pristine MgO(100), ordered monolayer of the alcohol C4H10O (R-OH → RO* + H*, R = butyl, H* on a surface anion) | r2SCAN+rVV10 on rev-vdW-DF2 geometries (remark: this kind of calculation missed its lab check; at one density or more, protons moved, so the layer isn't quite the equation's product) | packing density with the lowest energy per molecule among 3.25, 3.79 and 4.55: 3.25 molecules/nm²
clean tantalum (110) surface, ordered monolayer of the carboxylic acid C12H25NO2 (R-COOH → RCOO* + ½ H2, R = 11-aminoundecyl) | rev-vdW-DF2 (remark: this kind of calculation missed its lab check; at one density or more, a carboxylate has bent over, and binds through its carbon too) | packing density with the lowest energy per molecule among 3.72, 4.35 and 5.21: 3.72 molecules/nm²
pristine GaN(10-10), ordered monolayer of the carboxylic acid C9H18O2 (R-COOH → RCOO* + H*, R = octyl, H* on a surface anion) | optB88-vdW on rev-vdW-DF2 geometries (remark: this kind of calculation missed its lab check) | packing density with the lowest energy per molecule among 2.43, 3.04 and 4.06: 3.04 molecules/nm²
hydroxylated wurtzite ZnO(0001), with 5.6 bridging OH per nm², ordered monolayer of the aminosilane C12H29NSi (O-H* + R-SiMe2(NMe2) → O-SiMe2R* + HNMe2, R = octyl) | BEEF-vdW on rev-vdW-DF2 geometries (remark: this kind of calculation missed its lab check; the polar slab has an unscreened field) | coverage Γ with the lowest energy per adsorbed molecule (2.22 or 2.77): 2.22 molecules/nm²
bare Rh(111), ordered monolayer of the thiol C6H5F9S (R-SH → RS* + ½ H2, R = 1H,1H,2H,2H-perfluorohexyl) | BEEF-vdW on rev-vdW-DF2 geometries (remark: this kind of calculation missed its lab check) | packing density with the lowest energy per molecule among 2.3, 2.68 and 3.22: 3.22 molecules/nm²
(-111) face of bare monoclinic ZrO<sub>2</sub>, ordered monolayer of the thiol C7H8S (R-SH → RS* + H*, R = benzyl, H* on a surface anion) | optB88-vdW on rev-vdW-DF2 geometries (remark: this kind of calculation missed its lab check; at one density or more, protons moved, so the layer isn't quite the equation's product) | coverage Γ with the lowest energy per adsorbed molecule (2.25 or 4.51): 2.25 molecules/nm²
bare RuAl(110), ordered monolayer of the alkyne C6H10 (R-C≡CH → RCC* + ½ H2, R = butyl) | rev-vdW-DF2 (remark: this kind of calculation missed its lab check; r2SCAN+rVV10's magnetism here may be an artefact) | packing density with the lowest energy per molecule among 3.19, 3.99 and 5.32: 3.99 molecules/nm²
clean β-Mo<sub>2</sub>N (001) surface, ordered monolayer of the amine C18H39N (R-NH2 → RNH2*, R = octadecyl) | BEEF-vdW on rev-vdW-DF2 geometries (remark: this kind of calculation missed its lab check; r2SCAN+rVV10's magnetism here may be an artefact) | coverage Γ with the lowest energy per adsorbed molecule (3.69 or 5.54): 3.69 molecules/nm²
clean rhenium (0001) surface, ordered monolayer of the amine C18H39N (R-NH2 → RNH2*, R = octadecyl) | r2SCAN+rVV10 on rev-vdW-DF2 geometries (remark: this kind of calculation missed its lab check) | packing density with the lowest energy per molecule among 3.81, 4.36 and 5.08: 3.81 molecules/nm²
bare θ-TaN(0001), ending in Ta, ordered monolayer of the amine C6H7N (R-NH2 → RNH2*, R = phenyl) | r2SCAN+rVV10 on rev-vdW-DF2 geometries (remark: this kind of calculation missed its lab check; at one density or more, a ring has leant over, and binds through its carbons) | packing density with the lowest energy per molecule among 3.36, 3.84 and 4.48: 3.36 molecules/nm²
clean rutile TiO<sub>2</sub> (110) surface, ordered monolayer of the thiol C11H22S (R-SH → RS* + H*, R = undec-10-enyl, H* on a surface anion) | BEEF-vdW on rev-vdW-DF2 geometries (remark: this kind of calculation missed its lab check; sensitive to the slab's thickness; at one density or more, not every molecule is bonded to the surface; at one density or more, protons moved, so the layer isn't quite the equation's product) | packing density with the lowest energy per molecule among 2.61, 3.49 and 5.23: 2.61 molecules/nm²
clean rutile SnO<sub>2</sub> (110) surface, ordered monolayer of the carboxylic acid C12H22O2 (R-COOH → RCOO* + H*, R = undec-10-enyl, H* on a surface anion) | BEEF-vdW on rev-vdW-DF2 geometries (remark: this kind of calculation missed its lab check; sensitive to the slab's thickness; at one density or more, not every molecule is bonded to the surface; at one density or more, protons moved, so the layer isn't quite the equation's product) | packing density with the lowest energy per molecule among 2.33, 3.11 and 4.66: 2.33 molecules/nm²
H-terminated diamond(111), with one H on each top C atom, ordered monolayer of the alkyne C10H18 (C-H* + R-C≡CH → C-CH=CHR*, R = octyl) | optB88-vdW on rev-vdW-DF2 geometries (remark: this kind of calculation missed its lab check) | packing density with the lowest energy per molecule among 3.65, 4.56 and 5.21: 4.56 molecules/nm²
clean aluminum (111) surface, ordered monolayer of the carboxylic acid C12H24O3 (R-COOH → RCOO* + ½ H2, R = 11-hydroxyundecyl) | rev-vdW-DF2 (remark: this kind of calculation missed its lab check) | packing density with the lowest energy per molecule among 3.63, 4.15 and 4.84: 3.63 molecules/nm²
(001) face of bare monoclinic WO<sub>3</sub>, ordered monolayer of the carboxylic acid C8H8O2 (R-COOH → RCOO* + H*, R = benzyl, H* on a surface anion) | BEEF-vdW on rev-vdW-DF2 geometries (remark: this kind of calculation missed its lab check; at one density or more, protons moved, so the layer isn't quite the equation's product) | coverage Γ with the lowest energy per adsorbed molecule (1.84 or 3.69): 3.69 molecules/nm²
pristine RuO<sub>2</sub>(110), ordered monolayer of the sulfonic acid C12H26O3S (R-SO3H → RSO3* + H*, R = dodecyl, H* on a surface anion) | optB88-vdW on rev-vdW-DF2 geometries (remark: this kind of calculation missed its lab check; r2SCAN+rVV10's magnetism here may be an artefact; at one density or more, not every molecule is bonded to the surface; at one density or more, protons moved, so the layer isn't quite the equation's product; at one density or more, without spin, though the layer may be magnetic) | packing density with the lowest energy per molecule among 2.55, 3.4 and 5.1: 2.55 molecules/nm²